Within LAK on r2SCAN geometries, an O atom (bonded to 1 In, 1 Ga and 1 Zn; 2.40 Å from the defect) at an O vacancy (charge 0; the missing O was bonded to 1 In, 1 Ga and 1 Zn; nearest metals Zn at 1.7 Å, In at 1.7 Å, Ga at 2.8 Å, In at 3.1 Å and Ga at 3.3 Å) in low-density a-InGaZnO4 model with ρ = 5.24 g·cm⁻³ (remark: such values missed their lab check; a learned potential made the glass) is found to have an oxygen-17 quadrupolar coupling C_Q of 4.30 MHz.